gas-phase reaction PtF3 → PtF2 + F; PBE0-D3(BJ); Pt-F bond length to the leaving ligand in the reactant: 1.867 Å; Σ(Wiberg-Mayer bond orders) to the leaving ligand: 0.77; k_rel (relaxed force constant) of the bond undergoing dissociation: 441 N/m; Bader fragment charge of the leaving ligand before dissociation: -0.46 e; vertical bond dissociation energy, electronic energy only: 218 kJ mol⁻¹